| compound | method | remark | result |
|---|---|---|---|
| amorphous Sn0.63Ga0.22Zn0.15O1.74 | r2SCAN+rVV10 | a learned potential made the glass | mass density ρm 6.26 g/cm3 |
| amorphous Ga0.13Se0.87 | r2SCAN+rVV10 | a learned potential made the glass | mass density ρm 4.38 g/cm3 |
| amorphous Zn0.65In0.25Al0.1O1.175 | r2SCAN+rVV10 | a learned potential made the glass | average Born effective charge of Al 2.71 e; average Born effective charge of In 3.17 e; average Born effective charge of O -2.07 e; average Born effective charge of Zn 2.11 e |
| amorphous Si77Zn23 oxide | r2SCAN+rVV10 | a learned potential made the glass; the cells have voids | high-frequency dielectric constant 2.31; static dielectric constant ε0 5.28 |